DFT results

[DFT-PBEsol] NaGeN (space group P6_3mc): calculated E_gap = 1.67 eV